## the gas-phase dissociation GaCl2I⁺ → GaCl2⁺ + I
ωB97M-V//ωB97X-D3(BJ) results
remark: not checked against measurements
fragmentation energy at 0 K: 1.14 eV